Computed values

We ran r2SCAN on a (21-31) slab of hexagonal Mn-Fe compound MnFe6 in P-6m2 and found that its surface energy is 2.1 J/m².